Computed values

* gas-phase dissociative ionization e⁻ + AlMe2(SiCl3) → AlMe(SiCl3) + CH3⁺ + 2 e⁻: B2GP-PLYP-D3(BJ)//ωB97X-D3(BJ) (remark: not checked against measurements) thermochemical threshold at 0 K 13.16 eV
* gas-phase dissociative electron attachment e⁻ + SbEtCl2 → SbCl2 + C2H5⁻: PBE0-D3(BJ)//ωB97X-D3(BJ) (remark: not checked against measurements) thermochemical threshold at 0 K 2.72 eV
* gas-phase dissociative ionization e⁻ + SiBr(OMe)3 → Si(OMe)3⁺ + Br + 2 e⁻: PBE0-D3(BJ)//ωB97X-D3(BJ) (remark: not checked against measurements) thermochemical threshold at 0 K 10.51 eV
* the gas-phase ion-pair formation e⁻ + C2F6 → C2F5⁺ + F⁻ + e⁻, parent molecule: hexafluoroethane: r2SCAN-D4//ωB97X-D3(BJ) (remark: not checked against measurements) thermochemical threshold at 0 K 11.22 eV
* gas-phase dissociative ionization e⁻ + SnCl2(thf) → SnCl2⁺ + THF + 2 e⁻, thf: tetrahydrofuran: r2SCAN-D4//ωB97X-D3(BJ) (remark: not checked against measurements) thermochemical threshold at 0 K 10.70 eV
* dissociative ionization of gaseous GaF by electron impact to form Ga⁺ + F + 2 e⁻: r2SCAN-D4//ωB97X-D3(BJ) (remark: not checked against measurements) thermochemical threshold at 0 K 12.15 eV
* electron-induced heterolytic cleavage RuI(CO)₃ → Ru(CO)₃⁺ + I⁻ in the gas phase: PBE0-D3(BJ)//ωB97X-D3(BJ) (remark: not checked against measurements) thermochemical threshold at 0 K 7.07 eV
* the gas-phase ion-pair formation e⁻ + Me2S2 → CH3SSCH2⁺ (rearranged) + H⁻ + e⁻, parent molecule: dimethyl disulfide: CCSD(T)//ωB97X-D3(BJ) (remark: not checked against measurements) thermochemical threshold at 0 K 10.12 eV
* gas-phase dissociative ionization e⁻ + PMe2(iPr) → PMe2 + iPr⁺ + 2 e⁻: B2GP-PLYP-D3(BJ)//ωB97X-D3(BJ) (remark: not checked against measurements) thermochemical threshold at 0 K 10.16 eV
* gas-phase dissociative electron attachment e⁻ + BH(NMe2)2 → B(NMe2)2 + H⁻: PBE0-D3(BJ)//ωB97X-D3(BJ) (remark: not checked against measurements) thermochemical threshold at 0 K 3.73 eV
* gas-phase dissociative electron attachment e⁻ + CF3COMe → CF3C(O)CH2 + H⁻, parent molecule: 1,1,1-trifluoroacetone: PBE0-D3(BJ)//ωB97X-D3(BJ) (remark: not checked against measurements) thermochemical threshold at 0 K 3.33 eV
* gas-phase dissociative electron attachment e⁻ + Se(NMe2)2 → Se(NMe2)⁻ + NMe2: PBE0-D3(BJ)//ωB97X-D3(BJ) (remark: not checked against measurements) thermochemical threshold at 0 K 0.39 eV